Computed values

Task: estimate the BEEF-vdW result for IrCo6Pt in P-6m2.
Answer: density of states within about 0.2 eV of the Fermi level 0.924 states/eV per atom, spin polarisation near the Fermi level -32.32 %, largest spin moment on one atom 1.691 μB, magnetocrystalline anisotropy (positive for an easy axis) 0.444 meV/atom, magnetocrystalline anisotropy per volume (positive for an easy axis) 6.195 MJ/m³ and orbital moment of the most magnetic element 0.080 μB

Q: What does optB86b-vdW give for TaPd7 intermetallic in Fm-3m, cubic?
A: The density of states within about 0.2 eV of the Fermi level is 0.836 states/eV per atom.

Task: estimate the AM05 result for CaRh3Ge2 in P6/mmm (-3% uniaxial strain along [0001]) (remark: doubtful: the k-mesh, or the interpolation on it, may be too coarse).
Answer: density of states within about 0.2 eV of the Fermi level 0.320 states/eV per atom

Q: What does DFT (LDA) give for Pd3Al intermetallic in P63/mmc, hexagonal?
A: The density of states within about 0.2 eV of the Fermi level is 0.835 states/eV per atom.

Task: estimate the r²SCAN+D3(BJ)-ATM result for In2Ga2AsSb3 in R-3m, rhombohedral (remark: doubtful).
Answer: density of states within about 0.2 eV of the Fermi level 0.537 states/eV per atom

Q: What does DFT-HSE06 give for VP4 in C2/c?
A: The density of states within about 0.2 eV of the Fermi level is 0.286 states/eV per atom.

Q: What does optB88-vdW give for La2Mg5Zn3 in C2 (on the lattice of La2Zn3Ag5)?
A: The density of states within about 0.2 eV of the Fermi level is 0.704 states/eV per atom.

Task: estimate the DFT-PBEsol result for Au5AgSb (gold silver antimonide) in P4/mmm, tetragonal ((100) biaxial strain, ε = -1.5%).
Answer: density of states within about 0.2 eV of the Fermi level 0.407 states/eV per atom, energy relative to the unstrained cell 2.386 meV/atom and mean in-plane stress, positive in tension -1.149 GPa

Task: estimate the v2-sregTM result for Fe5Si in P-3m1 (+1% biaxial strain in the (0001) plane, other dimensions held).
Answer: density of states within about 0.2 eV of the Fermi level 0.743 states/eV per atom, spin polarisation near the Fermi level -20.55 % and largest spin moment on one atom 2.344 μB

Task: estimate the DFT-HSE06 result for Sb2GaP2As in I4mm, tetragonal.
Answer: density of states within about 0.2 eV of the Fermi level 0.215 states/eV per atom

Q: What does DFT (LDA) give for NbSnPtS6 (niobium tin platinum sulfide) in P3m1, trigonal (pressurized to 2 GPa)?
A: The density of states within about 0.2 eV of the Fermi level is 0.270 states/eV per atom.

Q: What does DFT-PBEsol give for Co4Ni intermetallic in Immm, orthorhombic ((100) biaxial strain, ε = -2%)?
A: The density of states within about 0.2 eV of the Fermi level is 1.067 states/eV per atom, the spin polarisation near the Fermi level is -71.52 %, the largest spin moment on one atom is 1.597 μB and the mean in-plane stress, positive in tension is -10.16 GPa.

Task: estimate the DFT-r2SCAN result for SrVSb2 (strontium vanadium antimonide) in R-3m, rhombohedral (in the unit cell of SrZrSb2).
Answer: density of states within about 0.2 eV of the Fermi level 0.618 states/eV per atom, mean Fermi velocity 3.437 10⁵ m/s, spin polarisation near the Fermi level 50.80 % and largest spin moment on one atom 1.950 μB

Task: estimate the DFT (LDA) result for MgMnNi2N (magnesium manganese nickel nitride) in P4/mmm, tetragonal.
Answer: density of states within about 0.2 eV of the Fermi level 0.794 states/eV per atom, spin polarisation near the Fermi level -27.08 % and largest spin moment on one atom 1.222 μB

Q: What does r²SCAN+D3(BJ) give for NbSn2S6 (niobium tin sulfide) in C2/m, monoclinic (+1.5% uniaxial strain parallel to [001])?
A: The density of states within about 0.2 eV of the Fermi level is 0.199 states/eV per atom, the energy relative to the unstrained cell is 0.416 meV/atom and the uniaxial stress, positive in tension is 0.489 GPa.

Task: estimate the TASK result for MnMo7 in P4/mmm (remark: doubtful).
Answer: density of states within about 0.2 eV of the Fermi level 0.550 states/eV per atom, spin polarisation near the Fermi level 4.03 % and largest spin moment on one atom 3.676 μB

Task: estimate the DFT-r2SCAN result for In4GaP5 (indium gallium phosphide) in R-3m, rhombohedral (remark: doubtful).
Answer: density of states within about 0.2 eV of the Fermi level 0.431 states/eV per atom

Q: What does vdW-DF2 give for MoRuCo intermetallic in P63/mmc, hexagonal?
A: The density of states within about 0.2 eV of the Fermi level is 0.834 states/eV per atom.

Q: What does DFT (LDA) give for Mn2Ir intermetallic in C2/m, monoclinic?
A: The density of states within about 0.2 eV of the Fermi level is 0.984 states/eV per atom.

Task: estimate the mTASK result for NiRu7 in P-6m2 (-1.5% biaxial strain in the (10-10) plane).
Answer: density of states within about 0.2 eV of the Fermi level 1.014 states/eV per atom

Task: estimate the DFT (LDA) result for cobalt carbodiimide in P63/mmc, hexagonal.
Answer: density of states within about 0.2 eV of the Fermi level 0.347 states/eV per atom, shear modulus (Hill average) 77.28 GPa, Young's modulus (Hill average) 206.3 GPa, elastic constant C11 250.7 GPa, elastic constant C12 110.3 GPa and elastic constant C13 192.0 GPa

Q: What does SCAN give for FeB-type manganese monoboride (+1.5% (010) biaxial strain, out-of-plane dimension fixed)?
A: The density of states within about 0.2 eV of the Fermi level is 0.240 states/eV per atom, the spin polarisation near the Fermi level is -29.40 % and the largest spin moment on one atom is 2.341 μB.

Task: estimate the rMS-RPBEl result for HfVSe2Te2 in P-3m1, trigonal (remark: doubtful).
Answer: density of states within about 0.2 eV of the Fermi level 0.568 states/eV per atom

Q: What does DFT-r2SCAN give for WPt2S4Te2 in C2/m, monoclinic (remark: doubtful: a missing or small moment may come from starting with too little spin, or none)?
A: The density of states within about 0.2 eV of the Fermi level is 0.736 states/eV per atom.

Task: estimate the DFT-r2SCAN result for NiCo6Al intermetallic in P4/mmm, tetragonal.
Answer: density of states within about 0.2 eV of the Fermi level 0.799 states/eV per atom, spin polarisation near the Fermi level -68.88 %, largest spin moment on one atom 2.027 μB and orbital moment of the most magnetic element 0.073 μB

Q: What does TM give for Sn4C3O in R-3m, rhombohedral?
A: The density of states within about 0.2 eV of the Fermi level is 0.230 states/eV per atom.

Q: What does vdW-DF3-opt1 give for TaAsSe in Immm, orthorhombic?
A: The density of states within about 0.2 eV of the Fermi level is 0.513 states/eV per atom.

Q: What does vdW-DF-cx give for LaAuZn2Si (lanthanum gold zinc silicide) in Imm2, orthorhombic?
A: The density of states within about 0.2 eV of the Fermi level is 0.356 states/eV per atom.

Q: What does DFT-PBEsol give for Hf4CuAl intermetallic in P4/mmm, tetragonal (in the unit cell of Ti4CuAl)?
A: The density of states within about 0.2 eV of the Fermi level is 0.594 states/eV per atom.

Task: estimate the DFT-PBEsol result for La2CrCu3P4 (lanthanum chromium copper phosphide) in P-4m2, tetragonal (remark: doubtful).
Answer: density of states within about 0.2 eV of the Fermi level 0.468 states/eV per atom

Q: What does DFT-PBEsol give for AgCu2AsTe4 in I-42m, tetragonal?
A: The density of states within about 0.2 eV of the Fermi level is 0.306 states/eV per atom.

Task: estimate the DFT-PBEsol result for Mo2Co3Si4 (molybdenum cobalt silicide) in Imm2, orthorhombic ((001) biaxial strain, ε = +1.2%).
Answer: density of states within about 0.2 eV of the Fermi level 0.769 states/eV per atom, energy relative to the unstrained cell 3.997 meV/atom and mean in-plane stress, positive in tension 4.072 GPa